Fe3NiAs4 (space group Pm), element: Fe by r2SCAN => ⁵⁷Fe IS range over all sites 0.02 mm/s, ⁵⁷Fe Mössbauer quadrupole splitting ΔE_Q 0.52 mm/s